First-principles data

## Cmcm La3TaO7(110) on F-43m GaAs(111)A, fit 2
r2SCAN+rVV10 results
ideal work of separation: 1.27 J/m^2
shortest interatomic distance across the interface: 1.89 angstrom
interface dipole: -2.62 eV